## 2H-MoS₂, substitutional Se impurity at the S site next to a H interstitial defect, 2H polytype, at the measured lattice, charge 0, C1 symmetry, local vibrational mode: the highest of 3, mainly a stretch of S-H
hybrid DFT (HSE06) results
harmonic wavenumber: 2235 1/cm

## *CCH₂CHCCCHCHC → *CCHCHCCCHCHC + *H over Ir(100)
RPBE//rev-vdW-DF2 results
remark: not checked against measurements
reaction energy with each species adsorbed separately: -0.06 eV

## 4H-SiC, C-on-Si antisite defect next to a substitutional vanadium impurity at the Si site, 4H polytype, charge -1, spin 1, on the quasi-cubic site of Si and the quasi-cubic site of Si, about C1 symmetry, nucleus: Si with 4 C at 1.83 to 1.90 Å, 3.13 Å from the atom with the most spin
PBEsol on HSE06 geometries results
net spin within the atom's Voronoi cell: 0.014 electrons

## Ti vacancy in a stack of amorphous HfO2 and amorphous SiO2 between TiN(001) electrodes with 1.7 more O per nm², 4.2 Å inside the electrode from interface 1 (with the amorphous HfO2), at a site bonded to 6 N, 8.6×10¹³ per cm²
DFT (PBEsol) results
remark: one site in one model; not checked against measurements
E^f at the electrode E_F against elemental hcp Ti: 3.58 eV

## self-standing CeO₂(111) film of 6 cationic layers derived from the bulk Fm-3m fluorite structure, 1×2 cell, bare, 1 Hf_Ce per 102 Å² cell, dopants in the outermost cation layer
LDA on r2SCAN+rVV10 geometries results
remark: the same calculation in r2SCAN+rVV10 missed its lab check
segregation energy from the film's middle (negative if favorable): 0.187 eV per Hf

## gas-phase ligand exchange MoO2(acac)2 + Al(CH3)2Cl → MoO2(acac)Cl + Al(acac)(CH3)2, acac: acetylacetonate
ωB97M-V//ωB97X-D3(BJ) results
remark: not checked against measurements
H(TS) − H(separated reactants) at 298 K on the singlet (S = 0) surface: -68.0 kJ/mol

## amorphous In-Ga oxide (In:Ga = 1:5), O atom (bonded to 3 Ga at 1.93 to 1.99 Å), defect-free, quenched sample 8
LAK on r2SCAN geometries results
remark: such values missed their lab check; a learned potential made the glass
nuclear quadrupole coupling constant C_Q of ¹⁷O: 4.05 MHz

## amorphous Ga-Zn-O with Ga:Zn = 5:1, O atom (bonded to 2 Ga and 1 Zn at 1.79 to 1.97 Å) (the higher in coupling of 2 such), pristine, quenched model 3
LAK on r2SCAN geometries results
remark: such values missed their lab check; a learned potential made the glass
nuclear quadrupole coupling constant C_Q of ¹⁷O: 5.27 MHz

## GeS₂ glass, one NH3 molecule
transition-state theory on PBE0-D3(BJ) on r2SCAN+rVV10 geometries results
remark: not checked against measurements; a learned potential made the glass; may hold only below about 10^-7 Pa; uncertain by an order of magnitude or more; a real film may be far more permeable; in some cells one of the path's saddles is unconfirmed, so the barrier may be too low, or a lower path may be missing, or the barrier is only a lower bound for its path, or the top is approximate, as no saddle converged
log10 of the permeability coefficient in mol/(m·s·Pa) at infinite dilution and 25 °C, median over 5 simulation cells: -15.4

## IrF₂/IrSi(011) (b < a < c setting, Si-terminated) with 10.2 F/nm² preadsorbed, in-plane cell area 1.57 nm²
rev-vdW-DF2 results
remark: the surface itself rearranges; the layer rearranges into a lower form than its reference; an adsorbed state may be short-lived; the layer has a lower arrangement that the search missed; the search may have missed a lower arrangement of the layer; may include a further rebuilding of the surface
adsorbate net charge from Bader charge analysis: -1.22 e
work function change upon adsorption, ΔΦ: 0.29 eV
highest harmonic vibrational frequency of the adsorbate: 574 1/cm

## pristine (111) facet of Ni, ordered monolayer of the alkyne C8H6 (R-C≡CH → RCC* + ½ H2, R = phenyl), Γ = 4.81 molecules nm⁻², 2/cell
rev-vdW-DF2 results
remark: this kind of calculation missed its lab check
SAM thickness (uncoated surface's top atom to molecules' top atom, H atoms excluded): 5.7 angstrom

## gas-phase dissociation La(OH)(OEt)2⁺ → La(OH)(OEt) + OEt⁺ (rearranged)
ωB97M-V//ωB97X-D3(BJ) results
remark: not checked against measurements
ΔE_diss(0 K): 2.74 eV

## BN [F-43m, no. 216], substitutional C impurity at the B site next to a B-site vacancy, charge 0, spin 1, about Cs symmetry, nucleus: B with 4 N at 1.52 to 1.59 Å, 1.52 Å from the atom with the most spin, mean of 2 alike
DD-PBE0 on HSE06 geometries results
a_iso(¹¹B): -7.15 MHz
dipolar hyperfine coupling T of ¹¹B (A∥ = a_iso + 2T): 1.42 MHz
C_Q(¹¹B): -0.45 MHz
net spin within the atom's Voronoi cell: -0.002 electrons

## ZnInGaO₄ [R3m, no. 160], substitutional Mn impurity at the Ga site, ordered structure, neutral charge state, 4 unpaired electrons
hybrid DFT (HSE06) results
nearest-neighbor Mn–O distance (2 O atoms): 1.91 angstrom
spring constant along the Mn–O axis for each of the 2 nearest O atoms: 7.4 eV/Å²
distance from Mn to each of its 3rd to 5th closest O neighbors: 1.97 angstrom
radial force constant per pair for the 3rd to 5th shortest Mn–O distances: 4.5 eV/Å²

## β-Si₃N₄, substitutional Al impurity at the Si site next to a substitutional O impurity at the N site, lowest-energy configuration for each charge state
DFT (r2SCAN) results
remark: not checked against measurements
algebraically smallest eigenvalue of P_ij, the elastic dipole tensor, in the 0 charge state (positive if the crystal expands): 1.8 eV
median of the three elastic dipole tensor eigenvalues for the defect with charge 0 (positive when the crystal tends to expand): 4.7 eV
largest principal value of the elastic dipole tensor in charge state 0 (positive for lattice expansion): 6.3 eV

## HfCp2Cl2 adsorbed on bare Ru(0001), associative (non-dissociative) adsorption at 0.99 nm⁻²
rev-vdW-DF2 results
remark: the same calculation in r2SCAN+rVV10 missed its lab check; partly dissociated, with a bond stretched by over 18%
binding energy to the surface (negative if bound): -3.19 eV